First-principles data

DFT (r2SCAN) run on amorphous In-Ga-Zn-O (In:Ga:Zn = 4:1:1), O atom (bonded to 3 In and 1 Ga; 3.34 Å from the defect) at interstitial H (charge -1; as a hydroxyl; nearest metals In at 2.6 Å, In at 2.7 Å, In at 2.7 Å, In at 3.0 Å and In at 3.1 Å) (remark: such values missed their lab check; a learned potential made the glass; it may ionize in a larger cell; metals trap two of the electrons, and in HSE06 such forms are almost never as stable as charge +1) finished: quadrupole coupling C_Q of ¹⁷O = 2.46 MHz, field-gradient asymmetry η = 0.62
DD-PBE0 run on O interstitial in amorphous In-Ga-O (In:Ga = 1:5), site average (remark: a learned potential made the glass; not checked against measurements; it may sooner change its charge at most sites; a lower hop is often missed) finished: lowest single-hop barrier (charge 0, the O-O bond passes to another pair of O) = 1.54 eV
ωB97X-D3(BJ) run on reactant complex of the gas-phase oxidative addition TaHCp2 + Cl2 → TaHCp2Cl2, spin triplet finished: Cl-Cl distance (bond that the reaction breaks) = 1.98 Å, Cl-Cl Mayer bond order (bond that the reaction breaks) = 1.10, Ta-Cl distance (shorter bond that the reaction forms) = 4.13 Å, Ta-Cl Mayer bond order (shorter bond that the reaction forms) = 0.00, Ta-Cl distance (longer bond that the reaction forms) = 4.19 Å, Ta-Cl Mayer bond order (longer bond that the reaction forms) = 0.00
ωB97M-V//r2SCAN+rVV10 run on MnCl2(10-14), reaction Mn* + 2 Cl* + C2H6(g) → Mn vacancy + MnCl(C2H5)(g) + HCl(g) at a top Mn atom (originally bonded to 5 Cl), 1.58 nm² cell (remark: r2SCAN+rVV10 missed its lab check on which materials etch) finished: overall reaction energy per atom removed = 5.29 eV
r2SCAN+rVV10 run on short-circuited metal-insulator-metal stack (metal: W(110), insulator: wurtzite Al0.67Sc0.33N(0001)), 8 cation planes thick, ordered alloy with zigzag chains of the rarer cation, bcc W strained to fit the film, abrupt single-domain model, with 2/3 N added for each outermost cation at its top interface, polarized away from the top interface, at the interface that the polarization points away from (remark: not checked against measurements; an electrode reconstructed) finished: distance from the film's outermost cations to the electrode's first plane = 3.11 Å, buckling of the electrode's first plane = 1.66 Å, Bader charge of the nearer half of the electrode = 11.98 e/nm², mean Bader charge of the film's outermost N = -1.73 e, greatest height of the film's N beyond its outermost cations = 3.66 Å
r2SCAN ΔSCF on r2SCAN+rVV10 geometries run on NiSi(010) (clean surface, Pnma indexing, b = shortest axis), O atom (bonded to C and Ti) of intact adsorbed Ti(OiPr)4, areal coverage of 0.44 per square nanometer (remark: not checked against measurements; the thin slab distorts; the surface is metastable, as it has a lower form; partly dissociated, with a bond stretched by over 18%) finished: core-level O 1s binding-energy shift (relative to O bonded to C and Ti in gaseous Ti(OiPr)4, after adding the adsorbate-free surface's work function) = 0.18 eV, initial-state part of the O 1s shift (relative to O bonded to C and Ti in gaseous Ti(OiPr)4, after adding the adsorbate-free surface's work function) = 2.30 eV, final-state (screening) part of the O 1s shift (relative to O bonded to C and Ti in gaseous Ti(OiPr)4, after adding the adsorbate-free surface's work function) = -2.12 eV
transition-state theory with Eckart tunneling on ωB97M-V//ωB97X-D3(BJ) run on gas-phase conversion of Cu(acac) into CuH(acac)(OH) by oxidative addition of H2O, acac: acetylacetonate (remark: this method missed its lab check on rates; in ωB97M-V at 300 °C it's limited by the product's own Gibbs energy, so only an upper bound; a species has a lower, rearranged form; may be far slower at low pressure) finished: log10 of the reaction probability per collision (100 °C, high-pressure limit) = -20.2, log10 of the reaction probability per collision (200 °C, high-pressure limit) = -16.8, log10 of the reaction probability per collision (300 °C, high-pressure limit) = -14.6, log10 of the reaction probability per collision (400 °C, high-pressure limit) = -13.0
RPBE run on diffusion of the interstitial O in bulk IrAl (remark: the same calculation in r2SCAN missed its lab check) finished: migration barrier = 0.25 eV
DFT (r2SCAN) run on Ir atom dissolved interstitially in amorphous La2Hf2O7, +3 charge state, Fermi level at the middle of the gap, averaged over supercells using the most stable site in each (remark: not checked against measurements; a learned potential made the glass; the glass settled further in some cells) finished: solution energy (against bulk Ir) = 3.89 eV, solution energy (against a free Ir atom) = -3.21 eV
rev-vdW-DF2 run on bilayer of H-MoSTe (Te-Mo-S from the bottom) on MoSe2 sliding from AbA BcB to AbA CaC stacking, stacking listed bottom to top, anions in uppercase, layers strained to a common in-plane lattice constant (remark: not checked against measurements) finished: lattice constant = 3.317 Å, change in the electrostatic potential step (vacuum above minus below) = 80.4 mV, switchable 2D polarization (half the magnitude of the change in the vertical dipole per area) = 0.356 pC/m
r2SCAN with HSE06 band edges run on zinc-blende ZnSe (F-43m), Rh on Zn's site (remark: a charge may not be stable) finished: highest stable charge = 2 e
hybrid DFT (HSE06) run on HfZrO4 (Pc), Sc on Hf's site next to Y on Zr's site, polar orthorhombic phase, Hf and Zr in alternate (001) planes, charge -1, spin 1/2, about C1 symmetry, nucleus: Y with 8 O at 2.15 to 3.07 Å, part of the defect, 2.37 Å from the atom with the most spin (remark: this charge is never the stable one; the isotropic part lacks core polarization) finished: principal ⁸⁹Y hyperfine value (smallest in size) = 0.96 MHz, principal ⁸⁹Y hyperfine value (middle in size) = 2.42 MHz, principal ⁸⁹Y hyperfine value (largest in size) = 2.59 MHz
DFT-PBEsol run on bare Mo(110) surface, band of the C-H stretch of CH3 bonded to C (the higher in wavenumber of 2 such; 2 modes per cell) at the reacting site after the step SiH3(NiPr2) → SiH3* + NiPr2*, in-plane cell area of 1.1 nm² (remark: not checked against measurements; the product may have lower forms) finished: infrared intensity (per cell, field normal to the surface) = 15 km/mol
r2SCAN+rVV10 run on α-cristobalite SiO2(101) with 4.9 single silanols per nm², gain peak (mostly the O-H stretch of weakly hydrogen-bonded OH bonded to Si) in the infrared difference spectrum (after less before, reacting groups only, field normal to the surface, 20 cm-1 line width) of the step O-Ru(C5H5)(CO)2* + H2O → O-Ru(OH)(CO)2* + CpH (earlier: RuCpEt(CO)2 binds at O-H and loses Et as C2H6), 1.6 nm² cell (remark: such values missed their lab check in r2SCAN+rVV10; the product may have lower forms) finished: harmonic wavenumber = 3712 cm-1
DFT (r2SCAN) run on amorphous Ga-Zn oxide (Ga:Zn = 1:5), O atom (bonded to 1 Ga and 3 Zn; 3.81 Å from the defect) at interstitial H (charge +1; as a hydroxyl; nearest metals Zn at 2.5 Å, Ga at 2.5 Å, Zn at 2.5 Å, Zn at 2.6 Å and Zn at 2.7 Å) (remark: not checked against measurements; a learned potential made the glass; without the cell's charged background, about 0.2 eV higher per unit of positive charge; with the core hole its sign may differ) finished: initial-state O 1s binding-energy shift (relative to its element's mean in the defect-free film) = 0.54 eV, initial-state O 1s binding-energy shift (relative to the same atom without the defect) = 0.30 eV
DFT (r2SCAN) run on amorphous In-Ga-Zn oxide (In:Ga:Zn = 3:2:1), Ga atom (bonded to 4 O; to 5 O without the defect; 2.32 Å from the defect) at an O vacancy (charge +2; the missing O was bonded to 2 In, 1 Ga and 1 Zn; nearest metals In at 2.3 Å, In at 2.3 Å, Ga at 2.3 Å, Zn at 2.4 Å and Ga at 3.6 Å) (remark: not checked against measurements; a learned potential made the glass; includes a lasting rearrangement of the glass; without the cell's charged background, about 0.2 eV higher per unit of positive charge; with the core hole its sign may differ) finished: initial-state Ga 1s binding-energy shift (relative to its element's mean in the defect-free film) = 0.60 eV, initial-state Ga 1s binding-energy shift (relative to the same atom without the defect) = 0.15 eV